Calculated properties

r2SCAN+rVV10 gives monoclinic ordered Zr₀.₅Ti₀.₅S₃ [Pm, monoclinic] a heat of formation of -1.3 eV atom⁻¹.
RPBE gives monoclinic CuGe₂As₃(101) [Cc, monoclinic] (slab: large) a RPBE Ead(CH₃) of 0.18 eV.
r2SCAN+rVV10 predicts that tetragonal Cu₂SeBr(102) [I-42d, tetragonal] has a surface formation energy of 0.4 J m⁻².
r2SCAN+rVV10 gives rhombohedral KPtSb₂(01-18) [R3m, rhombohedral] a surface formation energy of 0.6 J m⁻².
r²SCAN predicts that Fe4Ge [I4/m] has a density of 8.09 g/cm^3, an energy relative to competing phases of 36 meV atom⁻¹, a cohesive energy per atom of 4.54 eV atom⁻¹ and a DOS at EF of 0.54 per eV per atom.
a hydrogen-like model (on r2SCAN+rVV10's band mass) gives a substitutional Mg impurity at the In site in cubic ordered In₀.₈₇₅Al₀.₁₂₅As [F-43m, cubic] (remark: a hydrogen-like estimate) a depth of the defect's deepest level from the nearer band edge of 0.04 eV and a Mg acceptor level above the valence band maximum of 0.04 eV.
r2SCAN+rVV10 predicts that Magnéli phase V₆O₁₁ has a total magnetic moment per atom of 0.5 μB/atom.
r2SCAN+rVV10 gives MAX-phase Zr₂InN a total magnetic moment per atom of 0.0 μB/atom.
r2SCAN+U predicts that monoclinic PbFe₂(AsO₄)₂(OH)₂ [C2/m, monoclinic] has an E_form of the lowest-energy stoichiometric antisite pair of 2.48 eV.
r²SCAN gives cuspidine-type Gd₄Ga₂O₉(001) a surface formation energy of 1.1 J m⁻².
r²SCAN gives triclinic Ta₇Nb₈PbC₁₆ [P-1, triclinic] a density of 10.90 g/cm^3, an energy relative to competing phases of 219 meV atom⁻¹, a cohesive energy per atom of 7.67 eV atom⁻¹ and a DOS at EF of 0.31 per eV per atom.
HSE gives orthorhombic TlIn₂GaSe₄ [I222, orthorhombic] a calculated energy gap of 0.7 eV.
r²SCAN gives monoclinic WSi₁₅C₁₆ [Cm, monoclinic] a B0 of 223 GPa.
r²SCAN gives tetragonal TiRh₄CdIn₂ [I4/mmm, tetragonal] a total magnetic moment per atom of 0.0 μB/atom.
r²SCAN gives tetragonal Y₄Cu₂AuSb₈(001) [P-4m2, tetragonal] (remark: on the Y side of (001), next to Y) a final-state energy for H₂O dissociation onto adjacent sites (r2SCAN) of -0.47 eV.
DD-r2SCANH with spin-orbit coupling predicts that tetragonal Cu₂BeGeS₄ [I-4, tetragonal] has a lowest direct band-to-band transition energy minus band gap in DD-r2SCANH of 0.16 eV.
GGA-PBEsol gives tetragonal Mg₅Ag₃ [I4/mcm, tetragonal] a total magnetic moment per atom of 0.0 μB/atom.
RPBE gives tetragonal Ti₂CO(100) [I4₁/amd, tetragonal] a RPBE Ead(CO) of -0.686 eV.
r²SCAN gives monoclinic ordered Sr₀.₅Ca₀.₅O₂(10-1) [C2, monoclinic] a valence band maximum below the vacuum level of 4.7 eV.
r²SCAN predicts that hexagonal Zr₅Sn₃B(0001) [P6₃/mcm, hexagonal] has a surface formation energy of 1.6 J m⁻².
r²SCAN predicts that a neutral N-site vacancy in rhombohedral Hf₅Sn₂N₃ [R-3m, rhombohedral] has a vacancy-induced Δμ_tot of 0.00 Bohr magnetons.
r2SCAN+rVV10 gives orthorhombic KCuZrS₃ [Cmcm, orthorhombic] an average volume per atom of 21 A^3/atom.
r²SCAN predicts that cubic HfSe [Fm-3m, cubic] has a total magnetic moment per atom of 0.0 μB/atom.
r2SCAN+U gives rhombohedral Ni₈Sn₇Ge(BO₃)₁₆ [R-3, rhombohedral] an average volume per atom of 9 A^3/atom.